amorphous C51H28Si21 at 2.037 g/cm³ was studied in r2SCAN+rVV10 (remark: a learned potential made the glass), where its Young's modulus E equals 122.829 GPa, its mean coordination number equals 3.598, its bond length (mean) equals 1.766 angstrom, its E_form equals 0.206 eV per atom and its hydrostatic stress (compression positive) equals -0.452 GPa.

Within r2SCAN+rVV10, amorphous C69H31 at 2.540 g/cm³ (remark: a learned potential made the glass) is found to have a Young's modulus E of 414.913 GPa, a mean coordination number of 3.622, a bond length (mean) of 1.504 angstrom, an E_form of 0.318 eV per atom and a hydrostatic stress (compression positive) of 16.728 GPa.

amorphous B64H29N7 at 2.025 g/cm³ was studied in r2SCAN+rVV10 (remark: a learned potential made the glass), where its Young's modulus E equals 219.977 GPa, its mean coordination number equals 5.664, its bond length (mean) equals 1.748 angstrom, its E_form equals -0.039 eV per atom and its hydrostatic stress (compression positive) equals 7.101 GPa.

Within r2SCAN+rVV10, B0.713C0.16N0.128:H glass (6 at.% H, ρ = 1.800 g/cm³) (remark: a learned potential made the glass) is found to have a Young's modulus E of 167.432 GPa, a mean coordination number of 4.269, a bond length (mean) of 1.675 angstrom, an E_form of 0.041 eV per atom and a hydrostatic stress (compression positive) of -4.191 GPa.

Within r2SCAN+rVV10, silicon-boron-carbon glass (40 at.% Si, 46 at.% B and 14 at.% C, ρ = 2.492 g/cm³) (remark: a learned potential made the glass) is found to have a Young's modulus E of 192.966 GPa, a bond length (mean) of 1.964 angstrom, an E_form of 0.305 eV per atom and a hydrostatic stress (compression positive) of -2.189 GPa.

amorphous Si86N14 at 2.393 g/cm³ was studied in r2SCAN+rVV10 (remark: a learned potential made the glass), where its Young's modulus E equals 126.845 GPa, its mean coordination number equals 3.843, its bond length (mean) equals 2.235 angstrom, its E_form equals 0.020 eV per atom and its hydrostatic stress (compression positive) equals -1.035 GPa.

silicon-carbon-nitrogen glass (36 at.% Si, 40 at.% C and 24 at.% N, ρ = 2.122 g/cm³) was studied in r2SCAN+rVV10 (remark: a learned potential made the glass), where its Young's modulus E equals 135.701 GPa, its mean coordination number equals 3.220, its bond length (mean) equals 1.761 angstrom, its E_form equals 0.034 eV per atom and its hydrostatic stress (compression positive) equals -3.653 GPa.

Within r2SCAN+rVV10, amorphous Si93H7 at 2.326 g/cm³ (remark: a learned potential made the glass) is found to have a Young's modulus E of 110.999 GPa, a bond length (mean) of 2.347 angstrom, an E_form of 0.262 eV per atom and a hydrostatic stress (compression positive) of 1.837 GPa.

Within r2SCAN+rVV10, Si:H glass (35 at.% H, ρ = 1.953 g/cm³) (remark: a learned potential made the glass) is found to have a Young's modulus E of 68.438 GPa, a mean coordination number of 4.000, a bond length (mean) of 2.348 angstrom, an E_form of 0.198 eV per atom and a hydrostatic stress (compression positive) of 1.025 GPa.

silicon-carbon glass (22 at.% Si and 78 at.% C, ρ = 2.014 g/cm³) was studied in r2SCAN+rVV10 (remark: a learned potential made the glass), where its Young's modulus E equals 159.406 GPa, its mean coordination number equals 3.232, its bond length (mean) equals 1.679 angstrom, its E_form equals 0.581 eV per atom and its hydrostatic stress (compression positive) equals -3.535 GPa.

Si0.103C0.808N0.09:H glass (22 at.% H, ρ = 1.987 g/cm³) was studied in r2SCAN+rVV10 (remark: a learned potential made the glass), where its Young's modulus E equals 134.186 GPa, its mean coordination number equals 3.179, its bond length (mean) equals 1.532 angstrom, its E_form equals 0.174 eV per atom and its hydrostatic stress (compression positive) equals 0.817 GPa.

Within r2SCAN+rVV10, Si0.385C0.615:H glass (9 at.% H, ρ = 2.384 g/cm³) (remark: a learned potential made the glass) is found to have a Young's modulus E of 212.622 GPa, a bond length (mean) of 1.843 angstrom, an E_form of 0.329 eV per atom and a hydrostatic stress (compression positive) of -5.157 GPa.

C:H glass (47 at.% H, ρ = 1.947 g/cm³) was studied in r2SCAN+rVV10 (remark: a learned potential made the glass), where its Young's modulus E equals 156.878 GPa, its mean coordination number equals 3.539, its bond length (mean) equals 1.485 angstrom, its E_form equals 0.129 eV per atom and its hydrostatic stress (compression positive) equals 13.769 GPa.

amorphous C38Si32H30 at 2.002 g/cm³ was studied in r2SCAN+rVV10 (remark: a learned potential made the glass), where its Young's modulus E equals 120.984 GPa, its bond length (mean) equals 1.893 angstrom, its E_form equals 0.075 eV per atom and its hydrostatic stress (compression positive) equals -3.891 GPa.

Within r2SCAN+rVV10, amorphous Si57B43 at 2.336 g/cm³ (remark: a learned potential made the glass) is found to have a Young's modulus E of 144.047 GPa, a mean coordination number of 4.680, a bond length (mean) of 2.082 angstrom, an E_form of 0.312 eV per atom and a hydrostatic stress (compression positive) of -2.453 GPa.

amorphous Si64H18C9O9 at 1.943 g/cm³ was studied in r2SCAN+rVV10 (remark: a learned potential made the glass), where its Young's modulus E equals 72.964 GPa, its mean coordination number equals 3.707, its bond length (mean) equals 2.224 angstrom, its E_form equals -0.153 eV per atom and its hydrostatic stress (compression positive) equals -1.859 GPa.